Simulation summary

formula; case; method; remark; Et − Ev (+2/+1), 4H-SiC [eV]
interstitial C near the interface of SiO2 on 4H-SiC(1-100); 1.0 Å into the amorphous SiO2 from interface 2, bonded to 1 C + 3 Si at charge +2, bonded to 1 C + 2 Si at charge -2; DFT (r2SCAN); "one site in one model; a metastable level in HSE06; its depth differs with its charge; the same calculation in HSE06 missed its lab check"; 0.01